gaseous NbI2 (name: niobium diiodide) was studied in binary-encounter-Bethe (BEB) theory on G0W0 levels//ωB97X-D3(BJ) (remark: not checked against measurements), where its electron-impact ionization rate constant (Maxwellian EEDF, T_e = 2 eV) equals 1.2e-15 m³/s, its electron-impact ionization rate constant (Maxwellian EEDF, T_e = 3 eV) equals 7.7e-15 m³/s, its electron-impact ionization rate constant (Maxwellian EEDF, T_e = 5 eV) equals 4e-14 m³/s and its electron-impact ionization rate constant (Maxwellian EEDF, T_e = 10 eV) equals 1.6e-13 m³/s.
An O atom (bonded to 2 In and 2 Ga; 3.87 Å from the defect) at an O vacancy holding two H (charge 0; as two H on metals; the missing O was bonded to 3 In and 1 Ga; nearest metals In at 1.9 Å, In at 2.1 Å, Ga at 2.4 Å, In at 2.5 Å and In at 3.9 Å) in amorphous In-Ga mixed oxide with a molar In-to-Ga ratio of 1:1 was studied in r²SCAN (remark: such values missed their lab check; a learned potential made the glass; the sign means little, as η is near 1), where its ¹⁷O quadrupole coupling C_Q (eQV_zz/h) equals -2.23 MHz and its electric field gradient asymmetry parameter equals 0.95.
La-site Hf neighboring a vacant O site in hexagonal La2O3 (charge -2, spin 3/2, on the O site with 4 La at a mean 2.39 Å, about C3v symmetry, nucleus: La with 6 O at 2.39 to 2.97 Å, with the most spin, mean of 3 alike) was studied in r2SCAN on HSE06 geometries (remark: hardly checked against measurements for such a metal; the ground state is unsure; the orbital term is left out, and may be large; the isotropic part lacks core polarization), where its A_iso(¹³⁹La) equals 81.1 MHz and its anisotropic ¹³⁹La hyperfine coupling constant b (A∥ = a + 2b) equals 5.93 MHz.
Within r2SCAN with semicore states, an O atom (bonded to 1 In and 3 Zn at 1.91 to 2.10 Å) in amorphous oxide with a metal composition of In:Ga:Zn = 1:1:4 (defect-free, quenched sample 6) (remark: such values missed their lab check; a learned potential made the glass) is found to have a ¹⁷O quadrupole coupling C_Q (eQV_zz/h) of 3.53 MHz.
Within HSE06 + one-dimensional multiphonon theory, Ti-site Fe in rutile O2Ti (No. 136) (net spin 5 μB at charge -1 and 4 μB at charge -2) (remark: the carrier changes its orbital on the way; depends on the cell's size; from an extrapolated curve; such values missed their lab check badly, and real capture can be far faster) is found to have an electron trapping cross-section at room temperature, direct multiphonon mechanism, trap charge -1 before capture of 8.4e-15 cm², an electron trapping cross-section at 150 K, direct multiphonon mechanism, trap charge -1 before capture of 1.3e-14 cm², an electron trapping cross-section at 450 K, direct multiphonon mechanism, trap charge -1 before capture of 6.2e-15 cm², an electron trapping coefficient at room temperature via direct multiphonon emission, trap charge state -1 prior to capture of 1e-07 cm³/s and an activation energy of the electron capture cross-section near 300 K, charge state -1 of -0.02 eV.
Within TASK on r2SCAN geometries, B-doped ZnO (P63mc, 1.39% of Zn sites substituted, 5.9×10²⁰ cm⁻³) (periodic array of neutral dopants, at the undoped r2SCAN lattice, no spin-orbit coupling) (remark: not checked against measurements) is found to have a Fermi energy referenced to the CBM (RBA, dopant-free host, same electron density) of 0.789 eV and a Fermi-level DOS of the undoped crystal in the rigid-band approximation (RBA) at the same electron density n of 1.4e+21 per eV per cm³.
Ga-site Fe neighboring a N self-interstitial in GaN (charge +2, spin 2, about C1 symmetry, nucleus: Ga with 4 N at 1.93 to 1.96 Å, 3.2 Å from the atom with the most spin, mean of 2 alike) was studied in HSE (remark: may be spin-contaminated; the isotropic part lacks core polarization), where its smallest-magnitude principal value of the ⁶⁹Ga hyperfine tensor equals 6.30 MHz, its ⁶⁹Ga principal hyperfine coupling constant (second largest in magnitude) equals 7.04 MHz and its principal value of A(⁶⁹Ga) with the greatest magnitude equals 10.9 MHz.
The band of the wag of NH2 bonded to Si (mixed with the bend of NH bonded to two Si; one mode per cell) at the reacting site after the step Ru(dmbd)(CO)3 → Ru(dmbd)(CO)2* + CO (dmbd = 2,3-dimethylbutadiene) on β-Si3N4(0001) with NH2 and NH coverages of 6.0 and 6.0 nm⁻² (1.5 nm² cell) was studied in rev-vdW-DF2 (remark: such values missed their lab check in r2SCAN+rVV10; the product may have lower forms; less sure, as it couples to atoms that were held), where its harmonic frequency equals 702 1/cm.